Task: estimate the HSE06 result for the (Vac_Zn–Ag_Zn) defect complex in ZnO (charge 0, spin 1/2, about Cs symmetry, nucleus: Zn with 4 O at 1.94 to 2.01 Å, 2.01 Å from the atom with the most spin, mean of 2 alike) (remark: the isotropic part lacks core polarization).
Answer: ⁶⁷Zn isotropic hyperfine interaction A_iso -16.6 MHz and ⁶⁷Zn anisotropic hyperfine constant b (A∥ = a + 2b) -1.44 MHz